Computed values

tetragonal SrBa₃Li₂Na₂H₁₂ in P4̄m2, #115, mercury-on-lithium substitution (HgLi), 1 in 4 by PBE => energy of substitution 3.37 eV